aqueous conversion of [Sn(C6H4O2)2(H2O)2] (distorted octahedral, singlet, ligand bound by 4 phenolic O) to [Sn(C6H4O2)(C6H5O2)(OH)(H2O)2] (octahedral, singlet, ligand bound by 3 phenolic O, protonated at phenolic O), balanced by liquid water; ligand, in any protonation state: catecholate; r2SCAN-D4/SMD//B3LYP-D4 with no outer waters (remark: not checked against measurements); standard Gibbs energy change at 25 °C 15.7 kJ/mol
hydroxylated monoclinic HfO2(-111), with 2.3 terminal OH and 2.3 bridging OH per nm², band of the bend of CH bonded to two C and Ru (mixed with the C-C stretch of CH bonded to two C and Ru; the 3rd highest in wavenumber of 6 such; 2 modes per cell) at the reacting site after the step O-H* + RuCp2 → O-Ru(C5H5)* + CpH, 1.3 nm² cell; r2SCAN+rVV10 (remark: such values missed their lab check in r2SCAN+rVV10; the product may have lower forms); harmonic wavenumber (intensity-weighted mean) 1065 cm-1; harmonic wavenumber with D in place of H 783 cm-1
amorphous In-Ga oxide (In:Ga = 1:2), O atom (bonded to 3 Ga; to 4 Ga without the defect; 2.91 Å from the defect) at interstitial H (charge -1; as a hydroxyl; nearest metals Ga at 2.4 Å, In at 2.6 Å, Ga at 2.7 Å, Ga at 2.8 Å and Ga at 3.1 Å); r2SCAN meta-GGA (remark: not checked against measurements; a learned potential made the glass; metals trap two of the electrons, and in HSE06 such forms are almost never as stable as charge +1; includes a lasting rearrangement of the glass; without the cell's charged background, about 0.2 eV higher per unit of positive charge; with the core hole its sign may differ); initial-state O 1s binding-energy shift (relative to its element's mean in the defect-free film) -0.24 eV; initial-state O 1s binding-energy shift (relative to the same atom without the defect) -1.17 eV
(10-14) MnCl2, reaction Mn* + Cl* + HI(g) → MnI* + HCl(g) at a top Mn atom (originally bonded to 5 Cl), lateral cell area of 1.58 nm²; r2SCAN+rVV10 (remark: not checked against measurements); reaction energy of the ligand's uptake -0.08 eV
A-type lanthanum(III) oxide, nearest-neighbor Y_La–Al_La pair, charge 0, atom: Y with 7 O at 2.20 to 2.77 Å and 1 Al at 3.22 Å, part of the defect; HSE06 ΔSCF on r2SCAN geometries (remark: such values missed their lab check, which had only other elements); core-level Y 3d binding-energy shift (relative to Y on La's site at charge 0) 0.06 eV
amorphous In-Ga-Zn oxide (In:Ga:Zn = 4:2:3), In atom (bonded to 5 O; 2.83 Å from the defect) at interstitial H (charge -1; as a hydroxyl; nearest metals Zn at 2.4 Å, In at 2.7 Å, In at 2.8 Å, In at 2.8 Å and Ga at 3.4 Å); HSE06 on r2SCAN geometries (remark: such values missed their lab check, which had only other elements; a learned potential made the glass; it may ionize in a larger cell; metals trap two of the electrons, and in HSE06 such forms are almost never as stable as charge +1; includes a lasting rearrangement of the glass; the sign means little, as η is near 1); quadrupole coupling C_Q of ¹¹⁵In 119 MHz
cubic BN, Zn on B's site, net spin 1 μB at charge 0 and 0 μB at charge -1; DD-r2SCAN (remark: such barriers missed their lab check, and real ones can be far lower); Marcus capture barrier (hole capture at charge -1) 0.35 eV
amorphous Ga-Zn mixed oxide with a molar Ga-to-Zn ratio of 1:2, Zn atom (bonded to 4 O; 3.98 Å from the defect) at an O vacancy holding two H (charge 0; as two H on metals; the missing O was bonded to 1 Ga and 3 Zn; nearest metals Ga at 1.7 Å, Zn at 2.2 Å, Zn at 2.4 Å, Zn at 2.5 Å and Zn at 3.3 Å); LAK on r2SCAN geometries (remark: such values missed their lab check; a learned potential made the glass; includes a lasting rearrangement of the glass; the sign means little, as η is near 1); quadrupole coupling C_Q of ⁶⁷Zn 12.4 MHz
bixbyite yttrium(III) oxide, Zr_Y, 6-coordinate Y site, mean Y–O bond length 2.28 Å, spin-only moments 0 μB (charge +1) and 1 μB (charge 0), charge +1 in a higher-lying local minimum; HISS; mass-weighted displacement ΔQ between the charge states (+1/0) 1.80 amu^½ Å; largest displacement of an atom between the charge states (+1/0) 0.14 Å
HCOOH* dissociation into COOH* + H* on the Rh(111) surface at an acac coverage of 1.9 nm⁻², 1.57 nm² cell, acac: acetylacetonate; RPBE//rev-vdW-DF2 (remark: not checked against measurements); reaction energy (each species adsorbed separately) -0.62 eV
metathesis reaction BCl2CH2CH3 + Zn(C2H5)2 → BCl(CH2CH3)2 + Zn(C2H5)Cl in the gas phase; ωB97M-V//ωB97X-D3(BJ) (remark: not checked against measurements); reaction enthalpy at 298 K -94.8 kJ/mol; Gibbs energy of reaction at 100 °C and 1 bar -91.0 kJ/mol; Gibbs energy of reaction at 200 °C and 1 bar -90.0 kJ/mol; Gibbs energy of reaction at 300 °C and 1 bar -89.0 kJ/mol; Gibbs energy of reaction at 400 °C and 1 bar -88.0 kJ/mol
a Ge dangling bond (backed by two Si and one Ge) with added OH near the interface of SiO2 on relaxed Si0.75Ge0.25(001), 0.9 Å into the Si0.75Ge0.25 from interface 1; HSE06 hybrid DFT (remark: one site in one model); net spin moment (charge state 0) 0.00 μB
Si(100)(2×1)-Cl, one Cl atop each dimer atom, etch step (*O)(*Si)(*SiCl)SiCl + Cl(g) → (*O)(*SiCl)SiCl2 + *Si• (Cl• breaking the Si-Si back bond; O inserted in one of its back bonds), lateral cell area of 1.18 nm²; r2SCAN+rVV10 (remark: not checked against measurements; without the halogen atom's spin-orbit coupling); adsorption energy before reaction (negative if bound) -0.27 eV; reaction energy (from the separated reactants to the product) -2.10 eV
capacitor at V = 0 (film: wurtzite ZnO (0001), both electrodes: TaC (111) with C termination), single-domain film of 8 cation layers, sharp interfaces, rocksalt TaC electrodes strained to the film lattice; r2SCAN+rVV10 (remark: not checked against measurements; carriers spilled into the film in r2SCAN+rVV10, so barriers and fields reflect a pinned band edge, not the interface); out-of-plane zero-field polarization of the structure in the film's middle (counted from the layered hexagonal structure) 90.1 μC/cm²; electric displacement field in the film's middle 94.6 μC/cm²
zinc blende Si0.5Ge0.5, Ag_Si, an ordered alloy, charge 0, spin 1/2, about Cs symmetry, nucleus: Ag with 4 Ge at 2.47 to 2.54 Å, part of the defect, 2.53 Å from the atom with the most spin; DD-PBE0 on HSE06 geometries (remark: transition-metal guests' couplings missed their lab check; not the lowest state that a search found; not HSE06's ground state; may be spin-contaminated; sensitive to the k-mesh; rough, as it's sensitive to the k-mesh); isotropic ¹⁰⁷Ag hyperfine coupling a 12.5 MHz; axial ¹⁰⁷Ag hyperfine coupling b (A∥ = a + 2b) 20.2 MHz
HfS2 (P-3m1) with As on 5.56% of the S sites (1.7×10²¹ cm⁻³), bulk layered crystal, periodic array of neutral dopants, at the undoped r2SCAN+rVV10 lattice, no spin-orbit coupling; HSE06 on r2SCAN+rVV10 geometries (remark: not checked against measurements; the valence band edge is ill-defined); calculated mean energy of the lowest minority-spin impurity band in the gap (above the valence band edge) 0.12 eV; calculated bottom of the lowest minority-spin impurity band in the gap (above the valence band edge) -0.15 eV; calculated top of the lowest minority-spin impurity band in the gap (above the valence band edge) 0.32 eV; filling of the lowest minority-spin impurity band in the gap 100 %; share on As of the lowest minority-spin impurity band in the gap 31 %; share on As's neighbors of the lowest minority-spin impurity band in the gap 19 %
Al1 N1 Ti2 (space group P63/mmc), Fe_Ti; r2SCAN meta-GGA (remark: not checked against measurements); solution energy (against bulk Fe and bulk Ti) 2.49 eV
Si3H8(ads) on NbSi2(10-12) (Si-term., 3.9 N(CH3)2/nm² preadsorbed), simulation cell of 1.53 nm² in the surface plane; RPBE//rev-vdW-DF2 (remark: the same calculation in rev-vdW-DF2 missed its lab check on clean surfaces; an adsorbed state may be short-lived; it may split as it lands); adsorption energy (negative if bound) 0.40 eV
bare rutile SnO2(110), ordered monolayer of the sulfonic acid C4H10O3S (R-SO3H → RSO3* + H*, R = butyl, H* on a surface anion), 4.66 molecules per nm², 2 per cell; r2SCAN+rVV10 on rev-vdW-DF2 geometries (remark: this kind of calculation missed its lab check; sensitive to the slab's thickness; such changes were mostly too negative; not every molecule is bonded to the surface); change in work function on coating (the step in the vacuum level, with no band bending) -0.64 eV
amorphous In-Ga-Zn oxide (In:Ga:Zn = 2:1:3), Zn atom (bonded to 4 O; 3.53 Å from the defect) at interstitial H (charge -1; as H on metal; nearest metals In at 1.9 Å, In at 2.0 Å, In at 3.0 Å, Zn at 3.5 Å and Zn at 3.6 Å); r2SCAN meta-GGA (remark: not checked against measurements; a learned potential made the glass; usually not the lowest form at this charge; includes a lasting rearrangement of the glass; without the cell's charged background, about 0.2 eV higher per unit of positive charge; with the core hole its sign may differ); initial-state Zn 1s binding-energy shift (relative to its element's mean in the defect-free film) -0.11 eV; initial-state Zn 1s binding-energy shift (relative to the same atom without the defect) -0.03 eV
free-standing (210) slab of antipolar orthorhombic (Pbca) ZrO2 with 12 cation layers, indexed with a = 10.1 Å, b = 5.3 Å, c = 5.1 Å, no adsorbates; r2SCAN on r2SCAN+rVV10 geometries (remark: not checked against measurements); surface energy (mean of both faces) 1.64 J/m²; energy relative to the bulk monoclinic (P21/c) phase 354.8 meV per cation; energy of the crystal that it was cut from relative to the bulk monoclinic (P21/c) phase 39.8 meV per cation; magnitude of the difference between its faces' vacuum levels 0.00 eV
α-cristobalite SiO2(101) slab bearing 4.9 single silanols (≡Si-OH) per square nanometer of surface, band of the O-H stretch of OH bonded to Si (one mode per cell) at the reacting site before the step Si-O-H* + HfCl4 → Si-O-HfCl3* + HCl (earlier: SiCl4 binds at O-H and loses Cl as HCl, then H2O replaces the grafted group's Cl with OH, releasing HCl (three times)), lateral cell size 1.6 nm²; rev-vdW-DF2 (remark: not checked against measurements); infrared intensity (per cell, field normal to the surface) 73 km/mol
interstitial Au in amorphous Al2O3, average of the lowest-energy sites of the cells; HSE06 on r2SCAN geometries (remark: not checked against measurements; a learned potential made the glass); transition level above valence band (+3/+2) 0.97 eV; transition level above valence band (+2/+1) 0.97 eV; transition level above valence band (+1/-1) 3.19 eV
reaction Ru(Me-amd)2(CO)2* → Ru(CH3NC(CH3)NCH2)(Me-amd)(CO)2* + H* on Al-terminated RuAl(100) precovered with 2.5 CH3 per nm², 1.61 nm² cell, Me-amd: N,N'-dimethylacetamidinate; RPBE//rev-vdW-DF2 (remark: the barrier may be far too high, as the path may not begin at the reactant's lowest pose; it binds differently on the clean surface); energy of the transition state less that on the clean surface, both relative to the gas -0.06 eV
In_i near the a-HfO2/a-In3GaZn2O8 interface, 1.0 Å into the amorphous HfO2 from interface 1, bonded to 4 O at charge +3, bonded to 1 In + 3 O at charge +1; r2SCAN meta-GGA (remark: one site in one model; shallow levels aren't counted; includes a wider rearrangement of the stack); stable charge with the Fermi level at the VBM of amorphous In3GaZn2O8 3 e; stable charge with the Fermi level at the CBM of amorphous In3GaZn2O8 1 e
sapphire (aluminium oxide), nearest-neighbor Zr_Al–Zn_Al pair, lowest-energy configuration for each charge state; DD-r2SCAN (remark: its two charges lie on unlike sites or axes; not checked against measurements); transition level above valence band (0/-1) 7.71 eV; pressure coefficient of the transition level's height above the valence band (0/-1) 13 meV/GPa; pressure coefficient of the transition level's depth below the conduction band (0/-1) 38 meV/GPa
gaseous SbHMe2, name: hydridodimethylantimony; binary-encounter-Bethe (BEB) theory on G0W0 levels//ωB97X-D3(BJ) (remark: not checked against measurements); electron-impact ionization rate coefficient (Maxwellian electrons, kT = 2 eV) 5.2e-16 m³/s; electron-impact ionization rate coefficient (Maxwellian electrons, kT = 3 eV) 3.7e-15 m³/s; electron-impact ionization rate coefficient (Maxwellian electrons, kT = 5 eV) 2.1e-14 m³/s; electron-impact ionization rate coefficient (Maxwellian electrons, kT = 10 eV) 9.7e-14 m³/s
amorphous multicomponent oxide with In, Ga and Zn cations in a mole ratio of 2:1:1, O atom (of a hydroxyl; neighbours Ga at 1.88 Å (which has 4 O), Ga at 1.92 Å (5 O); H at 0.981 Å; 0.98 Å from the defect) at interstitial H (charge +1; as a hydroxyl; nearest metals Ga at 2.4 Å, Ga at 2.6 Å, Ga at 2.8 Å, In at 3.1 Å and Zn at 3.1 Å); HSE06 on r2SCAN geometries (remark: such values missed their lab check; a learned potential made the glass; the sign means little, as η is near 1); quadrupole coupling C_Q of ¹⁷O 7.54 MHz; field-gradient asymmetry η 0.81
amorphous In-Ga-Zn oxide (In:Ga:Zn = 1:2:1), In atom (bonded to 6 O; 2.70 Å from the defect) at interstitial H (charge -1; as a hydroxyl; nearest metals Zn at 2.2 Å, Ga at 2.2 Å, In at 2.7 Å, Zn at 2.8 Å and Ga at 3.1 Å); LAK on r2SCAN geometries (remark: such values missed their lab check, which had only other elements; a learned potential made the glass; metals trap two of the electrons, and in HSE06 such forms are almost never as stable as charge +1); quadrupole coupling C_Q of ¹¹⁵In -162 MHz
atomic Br on Si-terminated Mo3Si(110) with 17.7 Si per nm² preadsorbed, simulation cell of 1.35 nm² in the surface plane; RPBE//rev-vdW-DF2 (remark: the same calculation in rev-vdW-DF2 missed its lab check on clean surfaces; the search may have missed a lower arrangement of the layer); adsorption energy (negative if bound) -2.71 eV; change in adsorption energy from the clean surface (positive if weaker) -0.27 eV
a P vacancy near the interface of HfO2 on In-terminated InP(001), 2.0 Å into the InP from interface 2, the lower cation-terminated (001) face of InP against HfO2, at a site bonded to 4 In; HSE06 hybrid DFT (remark: one site in one model); net spin moment (charge state -4) 1 μB; shortest distance across the vacancy, In-In (charge state -4) 2.85 Å; largest Hirshfeld spin of one atom, on In (charge state -4) 0.33 μB
polar orthorhombic HfO2 (space group Pca2_1) with 12.5% of the cations replaced by Sc and 6.25% by W, zero stress, one Hf26Sc4W2O64 SQS supercell, coherent switching, oxygen moving across the cation planes, Pbcm pathway; DFT-LDA (remark: not checked against measurements); switching barrier 162.9 meV per formula unit; energy of the reversed state relative to the start, with the dopants left in place -1.4 meV per formula unit; spontaneous polarization (half the charge switched along c) 69.9 μC/cm²